WC predicts that CrMn₂Ir (Fm-3m) (remark: doubtful: it includes the strain energy of another functional's geometry) has a ΔH_f of 0.09 eV/atom.

MS-PBEl predicts that Ta₃VC₂P₂ (P-3m1) (remark: doubtful: it includes the strain energy of another functional's geometry) has a ΔH_f of -0.70 eV/atom.

vdW-DF predicts that ordered Ta₀.₂₅Nb₀.₇₅Pt₂ (Immm) (remark: doubtful: it includes the strain energy of another functional's geometry) has a ΔH_f of -0.68 eV/atom.

SOGGA11 predicts that Cu₄AgAl₅ (P4/mmm) has a ΔH_f of -0.12 eV/atom.

PET-MAD-S 1.6 (machine-learned potential) gives WTiMo2Te8 (Imm2) (remark: doubtful: it includes the strain energy of another functional's geometry) a ΔH_f of -0.36 eV/atom.

MS1 predicts that CoAl2SeO8 (Cmmm) (remark: doubtful: it includes the strain energy of another functional's geometry) has a ΔH_f of -1.80 eV/atom.

r2SCAN predicts that Ba₂Cu₃O₅ (Immm) has a ΔH_f of -1.62 eV/atom.

MS-B86bl predicts that Pt₂Ni₃CoAl₆ (Amm2) (remark: doubtful: it includes the strain energy of another functional's geometry) has a ΔH_f of -0.79 eV/atom.

HSE06 gives Pb₄CdSe₃Te₂ (R-3m) a ΔH_f of -0.53 eV/atom.

TM gives Zr₃S₅Te (P3m1) (remark: doubtful: it includes the strain energy of another functional's geometry) a ΔH_f of -1.53 eV/atom.

SevenNet-l3i5 (machine-learned potential) gives MnNi₆Sn (P4/mmm) a ΔH_f of -0.17 eV/atom.

PBEsol predicts that Mg4Cu2S5O (C2/m) has a ΔH_f of -0.97 eV/atom.